Computed values

compound, symmetry, system, theory, remark, result
Y2MnV3Al4C2, Fmmm, -, r²SCAN, not the ground state, density of states within about 0.4 eV of the Fermi level 0.440 states/eV per atom; spin polarisation near the Fermi level -4.69 %; largest spin moment on one atom 2.695 μB
TaN, P63/mmc, -, HISS+SOC, -, density of states within about 0.4 eV of the Fermi level 0.174 states/eV per atom
ScMnFe3Co, R3m, -, LDA, -, density of states within about 0.4 eV of the Fermi level 1.089 states/eV per atom; spin polarisation near the Fermi level -1.27 %; largest spin moment on one atom 3.324 μB
HfSnSe4, P-1, -, revTPSS, -, density of states within about 0.4 eV of the Fermi level 0.268 states/eV per atom
AlAu2Cu9, P-3m1, -, HSE06, -, density of states within about 0.4 eV of the Fermi level 0.257 states/eV per atom
HfTi5C3N3, P4mm, -, HSE06, -, density of states within about 0.4 eV of the Fermi level 0.244 states/eV per atom
ordered VSe0.75S1.25, Cm, -, HSE06+D3(BJ), -, density of states within about 0.4 eV of the Fermi level 0.133 states/eV per atom; spin polarisation near the Fermi level 53.37 %; largest spin moment on one atom 1.304 μB
LaNiMnGe2, F222, -, r²SCAN, -, density of states within about 0.4 eV of the Fermi level 0.424 states/eV per atom; spin polarisation near the Fermi level 7.43 %; highest zone-centre vibration of the computed cell 263.6 cm⁻¹; largest spin moment on one atom 3.773 μB
Ca2Mg2SiGe5, Pm, -, r2SCAN+D3(BJ), -, density of states within about 0.4 eV of the Fermi level 0.192 states/eV per atom; energy of mixing from CaMgSi3 and CaMgGe3 in the Pmn21 structure -19.12 meV/atom
TaNiPtZn, F222, -, HSEsol, -, density of states within about 0.4 eV of the Fermi level 0.495 states/eV per atom
TiNb2N3, P63/mmc, -, r²SCAN, -, density of states within about 0.4 eV of the Fermi level 0.354 states/eV per atom
FrPtCl6, R-3m, -, r²SCAN, -, density of states within about 0.4 eV of the Fermi level 1.346 states/eV per atom; shear modulus (Hill average) 3.06 GPa; Young's modulus (Hill average) 8.51 GPa; elastic constant C11 18.76 GPa; elastic constant C12 10.85 GPa; elastic constant C13 7.07 GPa
V2Ru2CoPt3, Fmmm, -, r²SCAN, -, density of states within about 0.4 eV of the Fermi level 0.861 states/eV per atom; highest zone-centre vibration of the computed cell 257.3 cm⁻¹
ZrNb5N6, R32, -, r²SCAN, -, density of states within about 0.4 eV of the Fermi level 0.307 states/eV per atom
Hf3Zr3As3P2N, Cm, -, optB86b-vdW, -, density of states within about 0.4 eV of the Fermi level 0.195 states/eV per atom
PtTiNb2S8, P3m1, "+2.4% (0001) biaxial strain, out-of-plane dimension fixed", r2SCAN+D3(BJ), -, "density of states within about 0.4 eV of the Fermi level 0.417 states/eV per atom; energy relative to the unstrained cell 13.95 meV/atom; mean in-plane stress, positive in tension 4.537 GPa"